First-principles data

[PBEsol] AlScCu2S2Se2 (C2): volume per atom = 21 A^3/atom
[PET-OMat-S (machine-learned potential)] RuLa3Te (C2/m): bulk modulus = 41 GPa
[MS1] Zr5Pb3Se (P63/mcm), S substituting for Se, 1 in 4: density of states within about 0.4 eV of the Fermi energy = 0.494 states/eV per atom
[r²SCAN] La6BiSe5 (C2/m): volume per atom = 30 A^3/atom
[r²SCAN] Ge3P4 (P-43m), point defect B_Ge, on 1 of 24 sublattice sites: lattice parameter a = 5.195 Å, average of the 4 shortest interatomic distances from the doping site = 2.037 Å, per-atom volume change ΔV/V_0 = -1.868 %
[HSE06] barium nickel trioxide (P63mc), (11-20) surface plane, film 5.6 angstroms in thickness: calculated E_g = 3.0 eV
[PBEsol] Zr8Ge2C3N3 (P-3m1): density of states within about 0.4 eV of the Fermi energy = 0.295 states/eV per atom
[r²SCAN] Sc2In3AlN6 (P2/m), Ge substituting for In (site 1 of 2), 1 in 6: ΔE_sub = 1.1 eV
[PBEsol] Pd2Si (P31m), Cd substituting for Pd (11-fold site), 1 in 18: ΔE_sub = 1.2 eV
[r²SCAN+D3(BJ)-ATM] Pu2TaRh9 (P-3m1), (0001) surface, 13.6 Å film: E_surf = 2.1 J/m^2
[r²SCAN] AlAu2V8SiB4 (Imm2): density of states within about 0.4 eV of the Fermi energy = 0.494 states/eV per atom, mixing enthalpy with respect to P-6m2 V4AuAlB2 and P-6m2 V4AuSiB2 = -2.769 meV atom⁻¹
[r²SCAN] Ca2MgPt4Al3 (P-4m2), Zn substituting for Mg, 1 in 4: lattice parameter a = 4.165 Å, unit-cell parameter c = 10.80 Å, average of the 8 shortest interatomic distances from the doping site = 2.735 Å, per-atom volume change ΔV/V_0 = -0.652 %
[PBEsol] RhNbAs2 (Pnma): formation energy = -0.6 eV per atom
[MACE-MPA-0 (machine-learned potential)] Bi2Ag2Sr (P4/nmm): min. optical phonon freq. at Γ (imag. as negative) = -32.67 cm-1
[PBEsol+DMFT] Mn2Sc2CSi2 (I4/mmm), (100) surface plane, film 7.5 angstroms in thickness: maximum PM-phase persistent d-shell moment = 2.989 Bohr magnetons, highest instantaneous on-site magnetic moment of the d electrons = 3.260 Bohr magnetons
[HSE06] iridium diphosphide (P21/c): volume per atom = 15 A^3/atom